DFT results

Formula & Case & Method & Remark & Result \\
\hline
H-terminated diamond(100)-(2×1), one H per dimer atom & etch step (*C)2(*CH)CH + NF2(g) → (*C)2(*CH)C• + NHF2(g) (NF2• taking H), 1.01 nm² cell & HSE06-D3(BJ)//r2SCAN+rVV10 & not checked against measurements & adsorption energy before reaction (negative if bound) -0.09 eV; reaction energy (from the separated reactants to the separated products) 1.33 eV \\
(111)-oriented Si surface capped with H atoms & reaction SnCl2(g) + H* → SnHCl2* (insertion in a surface bond) at a surface Si atom, 1.15 nm² cell & r2SCAN+rVV10 & not checked against measurements & adsorption energy before reaction (negative if bound) -0.47 eV; reaction energy (from the separated reactants to the product) -0.47 eV \\